CCSD(T)//ωB97M-V gives the gas-phase reaction Zr(NMe2)3(StBu) → Zr(NMe2)3(SH) + Me2C=CH2 (remark: not checked against measurements) a single-step enthalpy barrier at 298 K of 238.2 kJ/mol.
CCSD(T)//ωB97X-D3(BJ) gives the homogeneous gas reaction WF6 + H → WF5 + HF (abstraction by H) (remark: the same calculation in ωB97M-V missed its lab check on activation energies; strong spin-orbit coupling is left out; its basis overbinds saddles with such heavy atoms, so the barrier is probably too low) a doublet TS enthalpy relative to isolated reactants (T = 298 K) of 83.5 kJ/mol.
ωB97M-V//ωB97X-D3(BJ) gives the gas-phase reaction SiCl3(CH2CH2CH3) + Si(O)(OSiH3)3 → SiCl3(CH2CHCH3) + Si(OH)(OSiH3)3 (second reactant: a molecular model of a non-bridging oxygen, which is an Si-O radical; surface modeled: silica) (remark: not checked against measurements; a lower saddle may exist) a doublet TS enthalpy relative to isolated reactants (T = 298 K) of -21.8 kJ/mol.
CCSD(T)//ωB97X-D3(BJ) gives the gas-phase oxidative addition of CH3OH to RhCl(CO) to form RhH(CH3O)Cl(CO) (remark: the same calculation in ωB97M-V missed its lab check on activation energies; its basis overbinds saddles with such heavy atoms, so the barrier is probably too low) a 298 K activation enthalpy for the triplet channel measured from the separated-reactant asymptote of 127.7 kJ/mol.